First-principles data

| crystal | space group | functional | wavelength (dip in reflectance) [nm] | reflectance (dip in reflectance) [%] |
|---|---|---|---|---|
| CaRh2Ga2B | P4/mmm | r²SCAN | 540 | 38 |
| tetragonal Ag$_2$CuIn intermetallic | I-4m2 | r²SCAN | 450 | 59 |
| Ba5SrIn3 | P63/mcm | r²SCAN | 510 | 41 |
| Y2MgPd2 | P4/mbm | r²SCAN | 460 | 46 |
| AuCu3-type ThSn$_3$ | - | r²SCAN | 700 | 62 |
| Hf3Pd2AuAl3 | P-62m | r²SCAN | 520 | 50 |
| orthorhombic Ca$_2$LaCu$_2$Zn$_2$Si$_4$ | Immm | r²SCAN | 590 | 40 |
| hexagonal zirconium cobalt silicide Zr$_2$Co$_3$Si | P6$_3$/mmc | r²SCAN | 520 | 54 |
| monoclinic ScMo$_5$ intermetallic | C2/m | r²SCAN | 400 | 56 |
| hexagonal Pt$_2$InSn intermetallic | P-6m2 | r²SCAN | 480 | 44 |
| tetragonal SrPd$_2$B$_2$C | I4/mmm | r²SCAN | 610 | 40 |
| tetragonal V$_3$Ru$_2$Rh intermetallic | P4/mmm | r²SCAN | 500 | 54 |